Calculated properties

r²SCAN gives interstitial fluorine in zinc-blende gallium phosphide (net charge -1 e) an interatomic separation r(F-Ga) for the 4 Ga atoms closest to F of 2.25 Å, a F–Ga bond-stretching stiffness for each of the 4 Ga atoms closest to F of -0.4 eV/Å², an interatomic separation r(F-P) for the 6 P atoms closest to F of 2.81 Å and a F–P bond-stretching stiffness for each of the 6 P atoms closest to F of 2.3 eV/Å².